SnTeS₄ [C2/m], ultrathin sheet, 3 layers by r2SCAN+D3(BJ)-ATM+SOC => electron affinity 5.1 eV
ScAgSe2 [P-3m1], (10-10) surface, 13.4 Å film by DFT-r2SCAN => electron affinity 4.5 eV
H3CdSI3 [P1], sheet, 1 layer by GAM (remark: doubtful) => electron affinity 2.9 eV
ordered W₀.₇₅Mo₀.₂₅S₂ [Pm], ultrathin sheet, 1 layer by r2SCAN+rVV10 => electron affinity 4.1 eV
AlSCl, neutral Al monovacancy in a sheet, 36-atom cell by DFT (LDA) (remark: doubtful) => electron affinity 7.2 eV
(100)-oriented KNaMoO₂F₄ surface [P4/nmm], 9.0 Å film by DFT-HSE06 => electron affinity 4.7 eV
(11-20)-oriented InGaAlAs₃ surface [P3m1], 8.2 Å film by DFT-r2SCAN => electron affinity 3.9 eV
BiSeBr, neutral Br monovacancy in a sheet, 36-atom cell by DFT-HSE06 (remark: doubtful) => electron affinity 4.9 eV